Simulation summary

With PBEsol ΔSCF on r²SCAN+rVV10 geometries, we obtain for a C atom (bonded to 2 H, N and C; one of 4 alike) of intact adsorbed Zr(NEtMe)4 on clean α-Al2O3(0001) slab (adsorption density 0.73 nm⁻²) (remark: not checked against measurements) a core-level C 1s binding-energy shift (relative to C bonded to 2 H, N and C in gaseous Zr(NEtMe)4) of -0.22 eV.
With transition-state theory on r²SCAN-D4//ωB97M-V, we obtain for the gas-phase reaction AsH2(iPr) → AsH + C3H8 (remark: not checked against measurements; the products need a change of spin) a log10 of the high-pressure rate constant in s⁻¹ (200 °C) of -8.6, a log10 of the high-pressure rate constant in s⁻¹ (300 °C) of -4.8 and a log10 of the high-pressure rate constant in s⁻¹ (400 °C) of -2.1.
Calculations on the reaction O-H* + Mo(C6H6)2 → O-Mo(C6H6)(C6H6·H)* at a full inhibitor layer of acetic acid (bound by AcOH + OH* → C2H3O2* + H2O; 3.4 per nm²) on a-SiO2 with a surface OH coverage of 4.1 per nm² (1.45 nm² supercell) with optB88-vdW//r²SCAN+rVV10 (remark: not checked against measurements; one patch of a glass that a learned potential made; the slab has a lower form) yield an activation barrier (from the adsorbed state) of 2.55 eV.
With r²SCAN, we obtain for Zn-Ti co-doped wurtzite GaN with 4.17% Zn and 4.17% Ti on the cation sites (no applied stress, one quasirandom Ga44Zn2Ti2N48 supercell, lowest-energy route found for polarity inversion of 48 f.u., path unconstrained) (remark: not checked against measurements) a switching barrier of 112.2 meV per formula unit.
With RPBE//r²SCAN+rVV10, we obtain for the reaction Cl* + H* → HCl(g) (recombinative desorption) at the two atoms of one dimer (Si-Cl and Si-H) on otherwise clean 2×1-reconstructed Si(001) under an in-plane strain of +3.0% (2.51 nm² surface cell) (remark: not checked against measurements; a bare dimer is flat rather than buckled in some state; on this stretched face a flat dimer may be lower) a reaction energy (to the separated products) of 2.49 eV.
With rev-vdW-DF2, we obtain for the elementary step CH2CNC* + * → CH2C* + CN* on Co(0001) (remark: this method missed its lab check) an activation barrier from the adsorbed reactant of 0.32 eV.
Calculations on the (010) 180° domain wall in orthorhombic Pca21 Hf0.5Zr0.5O2 (with the tetragonal pattern reversed and the polar layers shifted by half a cell, cations ordered in planes that alternate along c, at -2% biaxial strain across the polar axis) with LDA on r²SCAN+rVV10 geometries (remark: not checked against measurements) yield a wall energy of 322.8 mJ/m² and a barrier for the whole wall to move one step (with oxygen staying in its cation tetrahedron) of 235.0 mJ/m².
With r²SCAN, we obtain for zinc-blende SiC (3C, F-43m) with 3.12% Bi substitution on the Si sublattice (1.5×10²¹ dopants/cm³) (periodic dopants in charge state q = 0, undoped lattice parameters from r2SCAN, w/o SOC) (remark: the same calculation in HSE06 missed its lab check) a Fermi level above the valence band edge of 2.361 eV, an optical effective mass of the electrons of 0.379 m_e and a unscreened plasma energy of 2.35 eV.
Calculations on the aqueous cleavage of the In-O bond of In(OH)2(H2O)-OSn(OH)3 (a cluster model of an oxide of In, Ga, Zn or Sn, such as IGZO or ITO) by water (hydrolysis in pure water, 3 additional explicit water molecules) with ωB97M-V/SMD//B3LYP-D4 (remark: this method missed its lab check; includes the metal's uptake of water; the metal may hold too few waters; forms with a further bridge, which can be much lower, were left out) yield a Gibbs energy of the reactant complex relative to the separated reactants (25 °C) of -80.7 kJ/mol, a Gibbs energy of the transition state relative to the separated reactants (In-O breaks, 25 °C) of -44.0 kJ/mol and a Gibbs energy of the product complex relative to the separated reactants (25 °C) of -45.6 kJ/mol.
Calculations on the reaction [C2H5O]* + Hf(OtBu)4 → OtBu* + [C2H5O]Hf(OtBu)3 (Hf(OtBu)4 = tetrakis(tert-butoxo)hafnium) at a full inhibitor layer of ethanol (bound by EtOH → C2H5O* + ½ H2; 4.7 per nm²), less one molecule per cell, on Cu(111) (clean surface) (1.48 nm² slab cell, gas phase at 10 Pa) with transition-state theory on rev-vdW-DF2//r²SCAN+rVV10 (remark: not checked against measurements; from a constrained structure, not a true saddle; with estimated vibrations) yield a Arrhenius activation energy of the reaction from the adsorbed state (250 °C) of 1.22 eV, a log10 of the rate constant of the reaction from the adsorbed state in s⁻¹ (250 °C) of 0.9, a log10 of the reverse rate constant in s⁻¹ (250 °C) of 0.2 and a log10 of the reaction probability per collision (250 °C) of -13.5.
With RPBE//rev-vdW-DF2, we obtain for the NHNH adsorbate on the N/Ti-terminated TiN(100) facet (remark: the same calculation in rev-vdW-DF2 missed its lab check on binding energies) a harmonic free energy of adsorption at 10 Pa (200 °C) of -0.04 eV, a harmonic free energy of adsorption at 10 Pa (300 °C) of 0.22 eV and a harmonic free energy of adsorption at 10 Pa (400 °C) of 0.47 eV.
Calculations on a complex of a silicon antisite on the nitrogen site and a hydrogen interstitial defect in β-silicon nitride in P6_3/m, no. 176 (charge +1, spin 1/2, on the N site with 3 Si at a mean 1.74 Å, about Cs symmetry, nucleus: Si with 4 N at 1.70 to 1.83 Å, 4.62 Å from the atom with the most spin) with HSE (remark: this charge is never the stable one) yield a net spin on the atom (in its Voronoi cell) of 0.008 electrons, a net s spin on the atom (in its PAW sphere) of 0.002 electrons, a net p spin on the atom (in its PAW sphere) of 0.004 electrons and a net d spin on the atom (in its PAW sphere) of 0.001 electrons.